{"compound": "FeRhPdZn", "space_group": "F-43m", "method": "DFT (PBEsol)", "elastic constant C12 [GPa]": 196.5, "elastic constant C44 [GPa]": 108.9, "largest spin moment on one atom [μB]": 3.208, "Poisson's ratio (Hill average)": 0.416}
{"compound": "CoPt3", "space_group": "I4/mmm", "method": "DFT (PBEsol)", "elastic constant C12 [GPa]": 230.4, "elastic constant C13 [GPa]": 211.7, "elastic constant C33 [GPa]": 364.5, "elastic constant C44 [GPa]": 129.5, "largest spin moment on one atom [μB]": 1.924, "Poisson's ratio (Hill average)": 0.328, "expt.": "CoPt3 (Cu3Au type, Pm-3m): ordered moment 1.64 μB (for Co, atomically ordered)"}